Simulation summary

Sc6MnNi in Imm2
functional: r2SCAN
largest atomic moment: 4.06 μB
magnetisation: 0.17 T
size of the spin polarisation at Fermi level: 16 %
lead of parallel spins over the best other order: 16 meV per magnetic atom

AuCrTiMoO6 in P2_1/c
functional: r2SCAN+U
largest atomic moment: 2.38 μB
magnetisation: 0.00 T
size of the spin polarisation at Fermi level: 0.00 %
lead of parallel spins over the best other order: -48 meV per magnetic atom